Within r²SCAN molecular dynamics, the recoil ejection of F from the surface of fluorinated monoclinic HfO2(001), with 7.6 bridging F per nm², then modified (O replaced by 2 F: 5.7 per nm²) (kick along the outward normal to the F atom, which has 3 F-Hf bonds to the surface and lies 2.37 Å below the highest atom, 1.06 nm² cell at 0 K) (remark: not checked against measurements) is found to have an outward kinetic energy left to the F once it has escaped (estimated after a recoil of 16.62 eV) of 0.25 eV.

The recoil ejection of F from the surface of initially bare cubic TaN(100), then modified (added F: 10.4 per nm²) (momentum imparted along the outward normal to the topmost atom, F, held to the surface by 1 F-Ta bond, 0.77 nm² surface cell at 0 K) was studied in r²SCAN molecular dynamics (remark: not checked against measurements; r2SCAN probably overstates the slab's magnetism), where its outward kinetic energy left to the F once it has escaped (estimated after a recoil of 6.123 eV) equals 0.19 eV and its outward kinetic energy left to the F once it has escaped (estimated after a recoil of 8.61 eV) equals 2.65 eV.